Calculated properties

r²SCAN+SOC + Boltzmann transport with a constant mean free path run on C15 ZrW2, after r2SCAN structural relaxation (remark: not checked against measurements) finished: orbital magnetoresistance with the field perpendicular to the current (three-axis average, field × mean free path = 100 T nm) = 0.69 %, orbital magnetoresistance with the field perpendicular to the current (three-axis average, field × mean free path = 1000 T nm) = 26 %, orbital magnetoresistance with field parallel to current (average of three axes, B times mean free path = 100 T nm) = 0.12 %, orbital magnetoresistance with field parallel to current (average of three axes, B times mean free path = 1000 T nm) = 4.5 %
RPBE run on lone rhodium adatom on otherwise adsorbate-free β-Mo2N(001), no chemical reaction with the support (remark: the same calculation in r2SCAN+rVV10 missed its lab check) finished: −E_ads, relative to the free atom (positive for stable adsorption) = 4.59 eV
ωB97M-V/C-PCM//B3LYP-D4 run on HF/H3O⁺-mediated cleavage of the Zr–N bond in aqueous solution (oxidised zirconium nitride surface modelled as a ZrF3-NHZr(OH)3 cluster), 3 additional explicit water molecules, 1 M preassociated etchant, incoming ligand binds to the metal first (remark: this method missed its lab check; the metal has fewer neighbors than in many solids, so may react far more easily than its film; the metal may hold too few waters; ωB97M-V's barriers on metals are below measured ones; forms with a further bridge, which can be much lower, were left out) finished: largest free energy barrier at 25 °C measured from the reactants or any preceding minimum = 66.3 kJ mol⁻¹, decadic logarithm of the Eyring–Polanyi rate per bond in s⁻¹ at 25 °C with the pre-formed etchant complex at 1 mol dm⁻³ = 1.2
HISS run on Ge dangling bond (backed by two Si and one Ge) with added F near the interface of SiO2 on relaxed Si0.25Ge0.75(001), z = 0.9 Å into Si0.25Ge0.75, with z = 0 at interface 1 (remark: one site in one model; the site was built around H, so may be tight; a lower structure may be missing; not checked against measurements) finished: binding energy of F relative to a free F atom (positive if bound), charge state 0 before and after binding = 4.94 eV, binding energy with respect to free atomic fluorine (positive if favorable) for a Fermi level at the Si0.25Ge0.75 valence band edge = 4.94 eV, F binding energy E_b (free-atom reference, positive if bound, E_F at Si0.25Ge0.75 midgap) = 4.88 eV, F removal energy referenced to the free atom at E_F = E_v + E_g of Si0.25Ge0.75 (positive if bound) = 4.33 eV
DFT-HSE06 run on interstitial H in a-InGaZnO4 at a reduced density of 5.24 g/cm³, E_F = E_CBM, μ = ½E(H2) (remark: a learned potential made the glass; not checked against measurements) finished: standard deviation of the site-dependent formation energy for the charge state q = +1 = 0.24 eV, standard deviation σ of the site-resolved formation energies at charge -1 (hydridic H only at charge -1) = 0.29 eV
DFT-r2SCAN run on GaAs, hydrogen–carbon defect pair (H_{i}–C_{As}), charge 0, atom: As with 4 Ga at 2.40 to 2.48 Å, 3.5 Å from the defect finished: As Bader charge q (ground state) = -0.66 e, Bader charge difference Δq of As (defective minus pristine crystal) = 0.01 e
r²SCAN ΔSCF on r²SCAN+rVV10 geometries run on gaseous 1,3-dimethylimidazol-2-ylidene (IMe), N atom (bonded to 3 C; one of 2 alike), single molecule in vacuum finished: binding energy E_b of the nitrogen 1s level with respect to the vacuum level on a scale anchored to one measured peak = 405.80 eV, shift in N 1s core ionisation energy relative to nitrogen attached to 3 H in NH3 gas = 0.28 eV, initial-state contribution to the N 1s core-level shift relative to N bonded to 3 H in gas-phase NH3 = 1.87 eV, core-hole screening part of the N 1s CLS relative to N coordinated to 3 H in an isolated NH3 molecule = -1.59 eV
DFT-PBEsol run on wurtzite AlN containing 16.7 at.% boron relative to total cations, (0001) film, biaxial strain ε = +3%, one Al40B8N48 quasirandom cell, no domain walls (remark: the same calculation in r2SCAN+rVV10 missed its lab check) finished: d33,eff of a clamped film along the film normal = 8.01 pm/V
ωB97M-V//ωB97X-D3(BJ) run on gaseous PdCpF⁻, anion of: (cyclopentadienyl)fluoropalladium finished: spin multiplicity of the ground state = 2
HSE06 on r²SCAN+rVV10 geometries run on a free-standing (101) film of 4 cation layers cut from polar orthorhombic (Pca21) ZrO2, polar axis c, with 1 × (OH⁻ added on the positive face and H⁺ added on the negative face) per 37 Å² cell (remark: not checked against measurements; sensitive to the arrangement of H; the k-mesh can miss a band edge) finished: ionization potential of the positively poled surface = 6.82 eV, ionization energy (IE) at the face with negative polarization charge = 7.01 eV, electron affinity (EA) on the face with positive polarisation charge = 1.60 eV, χ (P⁻ surface) = 1.79 eV, calculated bandgap energy (counting any surface states) = 5.22 eV
LAK on r²SCAN geometries run on amorphous In-Ga mixed oxide with a molar In-to-Ga ratio of 1:1, O atom (bonded to 2 In and 1 Ga; 2.60 Å from the defect) at interstitial H (charge -1; as H on metal; nearest metals Ga at 1.7 Å, In at 2.0 Å, Ga at 2.7 Å, In at 3.3 Å and In at 3.3 Å) (remark: such values missed their lab check; a learned potential made the glass; usually not the lowest form at this charge) finished: ¹⁷O quadrupolar coupling constant C_Q = 4.38 MHz
detailed balance with unit sticking on r²SCAN+rVV10//rev-vdW-DF2 run on Ru(acac)2(CO)2 adsorbed on Al-terminated RuAl(100), acac: acetylacetonate (remark: the same calculation in rev-vdW-DF2 missed its lab check on binding energies) finished: log10 of the desorption rate constant in s⁻¹ at 200 °C = -19.3, log10 of the desorption rate constant in s⁻¹ at 300 °C = -12.1, log10 of the desorption rate constant in s⁻¹ at 400 °C = -7.0
r²SCAN+rVV10 run on cubic zinc-blende GaN with 8.33% of the cations substituted by In, fully relaxed, single Ga44In4N48 SQS finished: Bader charge of Ga (average) = 1.65 e, Bader charge of In (average) = 1.55 e, Bader charge of N (average) = -1.64 e
r²SCAN+rVV10//rev-vdW-DF2 run on breakdown of Co(CO)3 already adsorbed on Co/Si-terminated CoSi2(110) into Co(CO)2* and CO* (remark: this method puts whole depositions too far uphill) finished: reaction energy with each species adsorbed separately = -0.30 eV
r²SCAN+rVV10 run on bare Ru(0001), reaction Ru(chd)(CO)3 → C9H7O3Ru* + H* (by C-H scission; Ru(chd)(CO)3 = tricarbonyl(1,3-cyclohexadiene)ruthenium) at a full inhibitor layer of butanethiol (bound by BuSH → C4H9S* + ½ H2; 5.7 per nm²), less one molecule per cell,, 1.57 nm² cell (remark: not checked against measurements; a product has no bond to the surface, and might desorb) finished: energy of the adsorbed products relative to the separated reactants = 0.49 eV
DFT-r2SCAN run on a random zinc-blende Ga0.75In0.25Sb alloy finished: average Bader charge on Ga = 0.39 e, average Bader charge on In = 0.51 e, average Bader charge on Sb = -0.42 e
HSE06 on r²SCAN geometries run on amorphous 3:1:1 indium-gallium-zinc oxide, O atom (bonded to 1 In, 1 Ga and 2 Zn; 3.08 Å from the defect) at an O vacancy (charge +2; the missing O was bonded to 3 In and 1 Ga; nearest metals Ga at 2.1 Å, In at 2.5 Å, In at 2.5 Å, In at 2.7 Å and In at 3.3 Å) (remark: such values missed their lab check; a learned potential made the glass; the sign means little, as η is near 1) finished: ¹⁷O quadrupolar coupling constant C_Q = -2.08 MHz
LAK + Boltzmann transport with a constant relaxation time run on Na2In (space group C222_1), r2SCAN cell and atomic positions, with b > c > a (remark: the same calculation in r2SCAN missed its lab check on Hall coefficients for a constant mean free path; its Fermi surface is small, so slight doping could change this greatly) finished: 295 K ordinary Hall coeff. (low field, B along a, − for electrons, + for holes) = -116 ×10⁻¹⁰ m³/C, ordinary Hall effect (OHE) coefficient in a weak b-axis magnetic field at 295 K (negative for electrons) = -284 ×10⁻¹⁰ m³/C, initial slope dρ_H/dB of the ordinary Hall resistivity at 295 K for B ∥ c (negative if electron-like) = -365 ×10⁻¹⁰ m³/C, ordinary ⟨R_H⟩ (295 K, B → 0, orientation average) = -255 ×10⁻¹⁰ m³/C
HSE06 ΔSCF on r²SCAN+rVV10 geometries run on clean (10-10) surface of wurtzite ZnO, surface Zn atom (bonded to 3 O, and to N of the adsorbate; 0.1 Å above the adsorbate-free surface's top heavy atom; one of 3 alike) beside the adsorbed product of the step Hf(NMe2)3* → Hf(NMe2)2* + NMe2* (earlier: Hf(NMe2)4 dissociates at its bond to NMe2), adsorbate coverage of 0.75 per nm² (remark: its lab check passed, but had no case like this; the product may have lower forms) finished: Zn 2p3/2 core-level shift with respect to the substrate line = 0.32 eV
RPBE on r²SCAN+rVV10 geometries run on bare TiN(111), ending in Ti finished: workfunction = 4.51 eV
r²SCAN + Landauer transport run on substitutional Cu on Sc sites at the Σ5 (310)[001] STGB in L1₂ Al3Sc, 0.95 solute atoms/nm² (remark: this method missed its lab check on pure metals' clean boundaries; may not be converged) finished: change in specific resistance relative to the clean grain boundary = 0.32 fΩ m², RA product = 2.11 fΩ m², average probability of electron reflection = 54.9 %, Landauer–Büttiker conductance per unit area = 0.2608 ×10¹⁵ S/m²
PBE0-D3(BJ)//ωB97X-D3(BJ) run on reaction SiH2Br(g) + e⁻ → SiHBr⁺(g) + H(g) + 2e⁻ (remark: not checked against measurements) finished: thermochemical threshold at 0 K = 11.43 eV
rev-vdW-DF2//r²SCAN+rVV10 run on bare TiC(100) slab, reaction SiMe3(NMe2) → SiMe3* + NMe2* (SiMe3(NMe2) = (dimethylamino)trimethylsilane), slab cell with a surface area of 1.21 nm² (remark: r2SCAN+rVV10 missed its lab check on barriers) finished: E_a from the adsorbed state = 1.39 eV, apparent barrier (transition state vs. separated reactants) = 0.44 eV
DFT-PBEsol run on B1 MgO, (111) film clamped to the lattice of VN, space group R-3m, pseudocubic axes a ≤ b ≤ c (remark: the same calculation in PBEsol on the r2SCAN+rVV10 structure missed its lab check) finished: optical dielectric constant along the a axis = 3.12, bb component of the electronic dielectric tensor = 3.12, high-frequency relative permittivity parallel to the c axis = 3.12